According to r²SCAN, interstitial Ir (Ir$_{\mathrm{i}}$) diffusion in W (space group Pm$\bar{3}$n) has a Bader atomic charge of iridium in the transition-state configuration of -1.44 e, a magnetic moment of Ir at the transition state of 0 μ_B, a relaxation volume at the saddle point of 23.0 Å3 and a shortest Ir–W separation in the transition-state geometry of 2.23 Å.
According to HSE06, the Zn$_{\mathrm{La}}$ defect in hexagonal La$_{2}$O$_{3}$ (charge +2, spin 3/2, about C3v symmetry, nucleus: La with 7 O at 2.34 to 2.76 Å, 2.75 Å from the atom with the most spin, mean of 3 alike) (remark: a lower, rearranged state exists; the ground state is unsure; the isotropic part lacks core polarization) has a ¹³⁹La isotropic hyperfine coupling constant of -7.83 MHz and a b(¹³⁹La) (A∥ = a$_{iso}$ + 2b) of 0.62 MHz.